HISS predicts that tetragonal Cu2 La1 Lu1 O2 Se2 (P4mm) (on the lattice of LaLuCu2O2Te2) has a calculated band gap of 2.08 eV.
DFT (PBEsol) predicts that KRb2F3 (I4/mmm) has a conduction-band effective mass of 0.64 mₑ.
DFT-LDA gives tetragonal Cd5 S3 Se2 (I$\bar{4}$m2) (remark: without LO-TO splitting) a highest optical phonon frequency at Γ of 304 1/cm.
DFT (PBEsol) gives tetragonal Ti$_{6}$Mn$_{4}$FeRu intermetallic (I4/mmm) a ΔH$_{f}$ of -0.40 eV/atom.